We ran DFT (r2SCAN) on YBiO2Br2 (space group Pmma) and found that its volume is 21 Å³ per atom. We ran DFT (r2SCAN) on rhombohedral CdO<sub>4</sub>U and found that its net magnetic moment is 0.0 μB per atom. When Li2Ca4O5 (space group P-3m1) is calculated with DFT (r2SCAN), the volume is 12 Å³ per atom. When TlCaBr3 (space group Cmcm) is calculated with hybrid DFT (HSE06), the theoretical least direct gap is 4.69 eV. When AsRuTa (space group Pnma) is calculated with DFT-PBEsol, the density is 13.20 g/cm³ and the states at Fermi level is 0.25 per eV per atom. We ran HSE (25% exact exchange in Si, 33% in Ge) defect energies with mass action on 10^20.36 cm⁻³ Ga-doped silicon grown at a temperature of 1200 °C and found that its log10 of the holes per cm³ is 20.36 and its supersaturation is 0.185 eV. When CN<sub>7</sub>Ti<sub>5</sub> (space group Pmmm) is calculated with DFT (r2SCAN), the density is 4.05 g/cm³, the energy above competing phases is 57 meV/atom, the cohesive energy is 6.41 eV/atom and the states at Fermi level is 0.27 per eV per atom. We ran DFT-PBE on CsSrTe<sub>4</sub>Y<sub>2</sub> (space group R-3m) and found that its density is 5.19 g/cm³, its cohesive energy is 4.01 eV/atom and its states at Fermi level is 0.38 per eV per atom. When BaHf<sub>2</sub>O<sub>6</sub>Pb (space group R3) is calculated with DFT (r2SCAN), the net magnetic moment is 0.0 μB per atom. We ran DFT (r2SCAN) on TlSn2F5 (space group P21/m) and found that its density-of-states mass of the electrons is 2.43 mₑ, its electron mass in the lightest direction is 0.86 mₑ, its electron mass in the heaviest direction is 3.21 mₑ, its electrons' distance to the next band at their edge is 0.27 eV, its density-of-states mass of the holes is 3.98 mₑ and its hole mass in the lightest direction is 1.31 mₑ. We ran VASP (PBEsol with hybrid band edges) on CuScO2, doped with 10^20.7 cm⁻³ Mg, grown at 1100 °C with anion share 0.5 and copper share 1 and found that its acceptor level is 0.256 eV. When C<sub>4</sub>Ta<sub>3</sub>W (space group Pm-3m) is calculated with DFT (r2SCAN), the volume is 11 Å³ per atom.